Q: What does PBE+D3(BJ) give for ordered Hf₀.₇₅Ti₀.₂₅S₂ (P2/m) (+0.75% equibiaxial strain in (001)) (remark: doubtful)?
A: The conduction-band effective mass is 0.62 m_0.

Task: estimate the DFT (r2SCAN) result for Ge₂In₂STe₄ (Cm) (under 2 GPa).
Answer: d_max from S to its first coordination shell 3.034 Å and dilatation ΔV/V -7.990 %